DFT results

Si in Fd-3m, No. 227, substitutional Cd on the Si site at the 30° Shockley partial dislocation, Burgers vector 1/6⟨112⟩, line along ⟨110⟩, glide plane (111), core structure: glide set, with its core atoms paired along the line, one defect per 15.4 Å of line
functional: r2SCAN meta-GGA
remark: not checked against measurements
transition level above the bulk valence band (0/-1, at the core): 0.59 eV
transition level above the bulk valence band (+1/0, in the bulk): 0.07 eV
transition level above the bulk valence band (0/-1, in the bulk): 0.30 eV
transition level above the bulk valence band (-1/-2, in the bulk): 0.63 eV

SiC in P6_3mc, No. 186, substitutional Mg on the Si site at the C core of the basal 90° Shockley partial dislocation, 4H polytype, Burgers vector 1/3⟨1-100⟩, line along ⟨11-20⟩, glide plane (0001), core structure: glide set, with the double-period reconstruction, one defect per 12.3 Å of line
functional: r2SCAN meta-GGA
remark: not checked against measurements
transition level above the bulk valence band (0/-1, at the core): 0.91 eV
transition level above the bulk valence band (-1/-2, at the core): 1.24 eV
transition level above the bulk valence band (+1/0, in the bulk): 0.06 eV
transition level above the bulk valence band (0/-1, in the bulk): 0.43 eV
transition level above the bulk valence band (-1/-2, in the bulk): 0.89 eV

AlAs in F-43m, Al vacancy at the Al core of the 30° Shockley partial, Burgers vector 1/6⟨112⟩, line along ⟨110⟩, glide plane (111), core structure: glide set, with its core atoms paired along the line, one defect per 16.1 Å of line
functional: r2SCAN meta-GGA
remark: not checked against measurements
transition level above the bulk valence band (+3/+1, in the bulk): 0.27 eV
transition level above the bulk valence band (+1/0, in the bulk): 0.34 eV
transition level above the bulk valence band (0/-1, in the bulk): 0.56 eV
transition level above the bulk valence band (-1/-2, in the bulk): 0.85 eV
transition level above the bulk valence band (-2/-3, in the bulk): 1.19 eV

InP in F-43m, Sn on In's site at the P core of the 90° Shockley partial, Burgers vector 1/6⟨112⟩, line along ⟨110⟩, glide plane (111), core structure: glide set, with the double-period reconstruction, one defect per 16.7 Å of line
functional: r2SCAN meta-GGA
remark: not checked against measurements; includes the potential of a charged line, which depends on the cell
transition level above the bulk valence band (+1/-1, at the core): 0.73 eV

GaN in P6_3mc, No. 186, N interstitial at a threading edge dislocation, Burgers vector 1/3⟨11-20⟩, line along [0001], glide plane (1-100), core structure: 8 ring, one defect per 10.4 Å of line
functional: r2SCAN meta-GGA
remark: not checked against measurements
transition level above the bulk valence band (+1/0, at the core): 1.14 eV
transition level above the bulk valence band (0/-1, at the core): 1.30 eV

GaAs in F-43m, No. 216, vacancy on the Ga sublattice at the As core of the perfect 60° dislocation, Burgers vector 1/2⟨110⟩, line along ⟨110⟩, glide plane (111), core structure: glide set, with a 5/7 ring and a single period, one defect per 16.0 Å of line
functional: r2SCAN meta-GGA
remark: not checked against measurements; includes the potential of a charged line, which depends on the cell
transition level above the bulk valence band (+1/-1, at the core): 0.47 eV